Compound & Theory & Remark & Enthalpy change of dissociation at 298 K [kJ mol⁻¹] \\
\hline
gas-phase reaction Ir2Cl6 → 2 IrCl3 & RPBE//PBE0-D3(BJ) & not checked against measurements; an entropy counts only the lowest spin's states; a ground state's spin is unsure & 178.7 \\